Simulation summary

According to r2SCAN+rVV10, a shorted capacitor of polar (Pca21) Hf0.5Zr0.5O2 (111) between Ru(0001) electrodes (6 cation planes thick, ordered alloy, hcp Ru strained to fit the film, abrupt single-domain model, polarization counted from cubic fluorite, with 1/4 O removed for each outermost cation at its top interface, polarized away from the top interface, at the interface that the polarization points toward) (remark: not checked against measurements) has an areal density of contacts from the film's Hf to the electrode's Ru of 13.3 per nm², a shortest length of contacts from the film's Hf to the electrode's Ru of 2.98 Å and a mean length of contacts from the film's Hf to the electrode's Ru of 3.29 Å.